Simulation summary

1. Y₅InSe₄ (No. 87), neutral native Y interstitial (Yᵢ), 30-atom host supercell: r2SCAN+SOC electronic density of states near the Fermi level (within about 0.4 eV) 0.410 states/eV per atom